Simulation summary

We ran PET-OMat-S (machine-learned potential) on Ti4AgAl5 (space group P4/mmm) and found that its E_form is -0.35 eV atom⁻¹. We ran EAM (force field) on PtPd2 (space group P-3m1) and found that its V/N is 14.7 A^3/atom. We ran DFT (r2SCAN) on KNa2BiBr6 (space group R3) (-0.8% (0001) biaxial strain) and found that its strain energy per atom is 0.333 meV per atom and its average in-plane normal stress (+ tensile, − compressive) is -0.199 GPa. When Mo3AlCN (space group P-3m1) (lattice parameters set to Ti3AlCN values) is calculated with HISS, the theoretical energy gap is 0.00 eV. When NiCu3Al2 (space group P-3m1) is calculated with DFT-PBEsol, the V/N is 12.4 A^3/atom. When half-Heusler LiMgP is calculated with DFT (LDA), the V/N is 17.2 A^3/atom. When KCdTlCl6 (space group P312) is calculated with DFT (r2SCAN), the electron effective mass m* is 0.93 mₑ. When Be2Zn2STe3 (space group Pmm2) is calculated with EV93, the theoretical energy gap is 2.00 eV. We ran DFT (r2SCAN) on pyrite-type platinum pernitride (ε_[001] = +1.5%, uniaxial) and found that its static dielectric constant κ is 20.2. When MgHfIrZn (space group F-43m) (lattice parameters set to MgTiIrZn values) is calculated with r2SCAN-L, the electronic density of states near the Fermi level (within about 0.2 eV) is 0.512 states/eV per atom and the average Fermi velocity is 5.036 10⁵ m/s. When KAlSeTe (space group I2_12_12_1) (ε_[010] = +1.2%, uniaxial) is calculated with DFT-PBEsol, the lowest zone-center optical phonon frequency (negative if imaginary) is 39.48 cm^-1, the mean clamped-ion dielectric constant is 5.265 and the directionally averaged long-wavelength refractive index is 2.295. We ran PBEsol0 on antiperovskite Mg3NAs (space group Pm-3m) (at 2.5 GPa) and found that its theoretical min. direct gap is 3.000 eV. When MoPt2Ni (space group P4/mmm) is calculated with hybrid DFT (HSE06), the electronic density of states near the Fermi level (within about 0.2 eV) is 0.693 states/eV per atom and the average Fermi velocity is 5.859 10⁵ m/s. When CuAl6 (space group C2/m) is calculated with DFT (r2SCAN), the a is 9.365 Å, the cell parameter along the b axis is 2.787 Å, the unit-cell parameter c is 8.181 Å, the volumetric mass density is 3.513 g/cm^3, the mean nearest-neighbor separation is 2.679 Å and the lattice parameter β (conventional cell) is 93.39 degrees. When LaPdGeC (space group P4/nmm) is calculated with optPBE-vdW, the theoretical energy gap is 0.00 eV. When FeCoSi4 (space group I422) is calculated with DFT-PBEsol, the ΘD (elastic) is 678.5 K.